According to r²SCAN, BaZnGeO4 [P63] has a hole mass (in the ab plane) of 13 m_e and a hole mass (along c) of 5.7 m_e.

According to r²SCAN+rVV10, K₃Bi₃TiS₈ [R3̄m] has a hole mass (in the ab plane) of 0.54 m_e and a hole mass (along c) of 14 m_e.

According to r²SCAN+rVV10, Ba₄AgI₅ [Immm] has a field gradient Vzz (Ag) of -11.0 ×10²¹ V/m² and a field gradient's asymmetry (Ag) of 0.71.

At the r²SCAN+rVV10 level, KNaThCl₆ [P3̄1c] shows an electron density of states mass of 38 m_e, an effective density of conduction states at 300 K of 5.9e+21 per cm³, a distance to the next conduction band of 0.00 eV, a hole mass of 16 m_e, a hole density of states mass of 23 m_e and an effective density of valence states at 300 K of 2.8e+21 per cm³.

According to r²SCAN, CuZnO(AsO4) [Pnnm] has an electrons per atom (filled shells, As 4p) of 1.2, a band centre from the valence band top (filled shells, As 4p) of -5.16 eV, an electrons per atom (filled shells, O 2p) of 5.0 and a band centre from the valence band top (filled shells, O 2p) of -3.09 eV.

At the r²SCAN level, Sr5W2N7 [P-1] shows an elastic constant (C44) of 34.8 GPa, an elastic constant (C55) of 27.1 GPa, an elastic constant (C66) of 39.7 GPa, an elastic constant (C14) of 6.1 GPa, an elastic constant (C15) of 10.4 GPa and an elastic constant (C16) of -7.0 GPa.

At the r²SCAN level, ZnInP [R3̄m] shows a plasma frequency of 3.76 eV, a rms Fermi velocity of 7.55 ×10⁵ m/s, a resistivity times mean free path of 27.9 ×10⁻¹⁶ Ω m², a lowest plasma frequency of 3.01 eV, a highest plasma frequency of 4.08 eV and a resistivity times mean free path along best axis of 24.2 ×10⁻¹⁶ Ω m².

At the r²SCAN level, Sc₃Rh₂Ga [P4/mmm] shows a width of hyperbolic range of 0.00 eV and a mean interband ε2 from 800 to 2500 nm of 33.

According to r²SCAN, Ni₂CoTe₂ [Ibam] has an absorption of a small sphere in water (400 to 700 nm) of 19 μm²/μm³ and an absorption of a small sphere in water (700 to 1350 nm) of 4.7 μm²/μm³.

At the r²SCAN level, Li3AgPu2S6 [C2/m] shows a mean Bader basin volume (Li) of 3.9 Å³, a mean Bader basin volume (Ag) of 19.0 Å³, a mean Bader basin volume (Pu) of 18.3 Å³ and a mean Bader basin volume (S) of 28.9 Å³.

At the r²SCAN+rVV10 level, Cs₂SCl₄ [I4/mmm] shows a volume of 35.7 Å³ per atom.

At the r²SCAN level, RbSrZnF₆ [Imma] shows a mean electron effective mass of 16.00 electron masses.

According to r²SCAN+rVV10 shifted to the HSE06 gap, C12H13N5O2S [P-1] has a refractive index at 589 nm (at 52° from b) of 1.53, a refractive index at 589 nm (at 38° from c) of 1.94 and a refractive index at 589 nm (at 41° from a) of 2.06.

At the r²SCAN+U level, V(CO3)2 [I-42d] shows a hole mass (in the ab plane) of 20 m_e and a hole mass (along c) of 17 m_e.

According to r²SCAN, Sr₂CdZrS₅ [Cmc2₁] has a formation energy of -1.85 eV per atom.

At the r²SCAN level, GaVO₄ [C2/m] shows a calculated least direct gap slope with log volume of -0.46 eV and a hydrostatic bulk modulus of 151 GPa.

At the r²SCAN level, La2CoNiGe4 [Amm2] shows a calculated band gap of 0.00 eV.

According to r²SCAN, the 193Ir Mössbauer spectrum of Y4CoIr [C2/c] has an isomer shift against Ir metal (Ir) of 2.53 mm/s.

At the r²SCAN+U+rVV10 level, CuUCl₆ [C2/m] shows an energy above hull of 15 meV/atom, a density of 4.26 g/cm³ and a formation energy with spin-orbit coupling of -1.620 eV/atom.

According to r²SCAN, Y₃AuZn₂ [P4/mmm] has a colour CIELAB (L*) of 75, a colour CIELAB (a*) of -1, a colour CIELAB (b*) of 4 and a colour CIELAB (C*) of 4.

According to r²SCAN, La3As2O7Br [P42/mnm] has an electrons per atom (filled shells, La 5d) of 1.1, a band centre from the valence band top (filled shells, La 5d) of -3.33 eV, an electrons per atom (filled shells, La 4f) of 0.2, a band centre from the valence band top (filled shells, La 4f) of -2.46 eV, an electrons per atom (filled shells, As 4s) of 1.3 and a band centre from the valence band top (filled shells, As 4s) of -7.12 eV.

At the r²SCAN level, Sr₂ZrTiO₆ [Fm3̄m] shows a mean electron effective mass of 0.73 electron masses.

According to r²SCAN, La₂MnPt₉ [P4/mmm] has a volume of 17.5 Å³ per atom.

At the r²SCAN level, Ca₂CuAg₃ [Fmmm] shows a width of hyperbolic range of 0.28 eV and a mean interband ε2 from 800 to 2500 nm of 13.